When Bi<sub>2</sub>Ca<sub>2</sub>O<sub>7</sub> (Imma, #74) is calculated with DFT (r2SCAN), the bulk/shear modulus ratio is 1.76, the longitudinal wave velocity is 5.73 km s⁻¹, the v<sub>t</sub> is 3.26 km s⁻¹, the average speed of sound is 3.62 km s⁻¹, the Debye temperature is 446 K and the lower limit of lattice thermal conductivity is 1.2 W/m·K.
When Al<sub>3</sub>RhTi<sub>12</sub> (P4/mmm, #123) is calculated with DFT (r2SCAN), the resistivity–mean free path product along the worst axis is 32.4 ×10⁻¹⁶ Ω m².